| crystal | symmetry | system | theory | remark | final-state energy for H2 dissociation onto adjacent sites (r2SCAN) [eV] |
|---|---|---|---|---|---|
| ScZr | P-6m2 | (10-11) face | r²SCAN | on the Zr side of (10−11), next to Sc and Zr | -1.78 |
| La6Mg22Al | Fm-3m | (110) face | r²SCAN | on the La2Mg10Al side of (110), next to La and Mg | -1.34 |
| Hf3TaGa2 | Fmm2 | (111) face | r²SCAN | on the second side of (111), next to Hf and Ta | -1.57 |
| Cu2HgGeTeS3 | Cm | (010) face | r²SCAN | on (010), next to Cu, Hg and S | 0.18 |
| thortveitite-type cadmium pyrovanadate | - | (110) face | r²SCAN | on (110), next to Cd and O | 0.52 |
| YCrO3 | Pnma | (100) surface | r²SCAN | on (100), next to Cr, O and Y | -0.97 |
| WNi2 | Immm | (110) surface | r²SCAN | on (110), next to Ni and W | -1.53 |
| Sc2GaAs | Cmcm | (100) surface | r²SCAN | on (100), next to Sc | -2.36 |
| Mg8Zr | I4/mmm | (110) face | r²SCAN | on (110), next to Mg | -0.17 |
| ScSnO | P4/nmm | (102) face | r²SCAN | on (102), next to Sc and Sn | 0.27 |
| Ag2HgSnTe3S | Cm | (010) face | r²SCAN | on (010), next to Ag, Hg and Te | 0.61 |
| Zr2AlGe | P21/m | (010) face | r²SCAN | on (010), next to Al and Zr | -1.38 |